DFT results

1. Y4FeGe8 in Pmm2: r²SCAN volumetric mass density 6.18 g/cc, energy relative to competing phases 38 meV atom⁻¹, cohesion energy 4.62 eV atom⁻¹, density of states at the Fermi level 0.38 per eV per atom